DFT results

LuHgIn [P6<sub>3</sub>mc], gap: HSE06, wavelength: 365, period: 100, width: 30, height: 150 by PBEsol, with independent particles => film's refractive index n at 365 nm 2.47, film's extinction coefficient k at 365 nm 3.59
ZrNb<sub>2</sub>C<sub>3</sub> [P-3m1] by DFT-r2SCAN => redness a* less yellowness b* 10.1
CuInSiTe<sub>4</sub> [I-4] by r2SCAN+rVV10 => shear modulus 21 GPa, Young's modulus 53 GPa
RbK2Au3P2 [R-3m] by r2SCAN+rVV10 => bulk modulus 30 GPa
B2 TiCo [Pm-3m], (110) surface by DFT-r2SCAN => work function 4.2 eV
Mn3WO6 [R-3] by HSE06, on the structure from r2SCAN, of the electrons alone, at long wavelengths => refractive index 2.220, birefringence 0.021
Ca<sub>2</sub>Ni<sub>3</sub>Si<sub>5</sub> [Ibam], (010) surface plane, non-spin-polarized by DFT-r2SCAN => surface energy 1.3 J/m2
SrCa<sub>2</sub>Y<sub>6</sub>O<sub>12</sub> [P-6] by DFT-HSE06 => calculated band gap 4.9 eV
Sr2O(CN2) [C2/c] by rev-vdW-DF2 => formation energy -1.6 eV/atom
Sr<sub>3</sub>B<sub>2</sub>N<sub>4</sub> [Pm-3m] by r2SCAN+rVV10 => magnetic moment 0.0 μB/atom
HfN [P6<sub>3</sub>/mmc], (10-12) surface plane by DFT-r2SCAN => work function 3.6 eV [expt.: HfN (Fm-3m): work function 3.7 eV]
Mn<sub>7</sub>Pd<sub>9</sub> [I4/mmm] by DFT-PBEsol => mean spin polarisation of a current that phonons alone scatter -46 %, largest spin polarisation along any direction of a current that phonons alone scatter 48 %, size of the mean spin polarisation of a current that phonons alone scatter 46 %, phonon-limited resistivity at 300 K along the best direction 12.57 μΩ cm
Ca2BiVO6 [Cmc21], temperature: 300 by Boltzmann equation in PET-MAD, on a structure that the potential relaxed and DFT didn't => mean lattice thermal conductivity at 300 K by the Boltzmann equation in a learned potential 1.66 W/(m K), lattice thermal conductivity in its best direction at 300 K by the Boltzmann equation in a learned potential 2.58 W/(m K), lattice thermal conductivity in its worst direction at 300 K by the Boltzmann equation in a learned potential 1.00 W/(m K), ratio of the best direction's lattice thermal conductivity to the worst's at 300 K by the Boltzmann equation in a learned potential 2.57, mean lattice thermal conductivity with one isotope of each element at 300 K by the Boltzmann equation in a learned potential 1.66 W/(m K), mean width of the phonons, as a share of their frequency, at 300 K by the Boltzmann equation in a learned potential 3.95 %
CuP2Se [Pbca] by DFT-HSE06 => calculated least direct gap 1.61 eV
Ti<sub>5</sub>GeSi<sub>2</sub> [I4/mcm], (211) surface plane by DFT-r2SCAN => surface energy 2.1 J/m2
BiIn<sub>3</sub>S<sub>6</sub> [P2<sub>1</sub>/m] by r2SCAN's bands fitted to HSE06's (with spin-orbit coupling) => band gap of the bands used, in HSE06 with spin-orbit coupling 1.97 eV
CoBe [Pm-3m] by DFT-r2SCAN => largest atomic moment 0.52 μB, magnetisation 0.31 T, size of the spin polarisation at Fermi level 64 %, lead of parallel spins over the best other order 13 meV per magnetic atom
Y<sub>4</sub>CN [C2/m] by DFT-r2SCAN => root-mean-square Fermi velocity 3.51 10⁵ m/s, plasma frequency along a 1.60 eV, plasma frequency along b 3.22 eV, plasma frequency along c 3.22 eV
MnP-type PdGe [Pnma], (111) surface plane by DFT-r2SCAN => surface energy 1.1 J/m2
Cd6MnO8 [Fm-3m] by Boltzmann equation in r2SCAN+U => share of the lattice thermal conductivity that is tunnelling between modes at 300 K by the Boltzmann equation in r2SCAN+U 7.00 %, mean width of the phonons, as a share of their frequency, at 300 K by the Boltzmann equation in r2SCAN+U 3.60 %
SiBrCl<sub>2</sub> [C2/m] by DFT-r2SCAN => formation energy -1.2 eV/atom
Ba<sub>2</sub>Mg(BO<sub>3</sub>)<sub>2</sub> [R-3m], gap: HSE06, wavelength: 420, thickness: 500 by r2SCAN with independent particles and HSE06's gap, at 420 nm => refractive index at 420 nm, if that lies below the direct gap 1.822, birefringence at 420 nm, if that lies below the direct gap 0.093
MgV<sub>2</sub>O<sub>5</sub> [Cmcm] by DFT-HSE06 => magnetic moment 0.0 μB/atom
TaRu [P4/mmm] by DFT-r2SCAN => density 14.89 g/cm³, energy above competing phases 76 meV/atom, cohesive energy 7.48 eV/atom, states at Fermi level 0.92 per eV per atom [expt.: density 14.83 g/cm³ (L1_0)]
Ga<sub>3</sub>AlO<sub>6</sub> [P-1] by DFT-r2SCAN => magnetic moment 0.0 μB/atom
Ruddlesden–Popper Sr<sub>3</sub>Ti<sub>2</sub>O<sub>7</sub> by r2SCANh, of the electrons alone, at long wavelengths => birefringence 0.032, refractive index 2.147
LaGa<sub>2</sub>Al<sub>2</sub> [I4/mmm], (116) surface plane by DFT-r2SCAN => surface energy 0.9 J/m2
Bi7Ta3O18 [C2/m], (110) surface by DFT-r2SCAN => surface energy 0.8 J/m2
NaMgSb [P4/nmm] by DFT-r2SCAN => bulk modulus 29 GPa
PrCoBN [P4/nmm] by DFT-r2SCAN => formation energy -0.9 eV/atom
Bi<sub>2</sub>O<sub>2</sub>(SO<sub>3</sub>) [P1] by DFT-r2SCAN => shear modulus 32 GPa, Young's modulus 79 GPa
CdSiN2 [I-42d] by DFT-r2SCAN => magnetic moment 0.0 μB/atom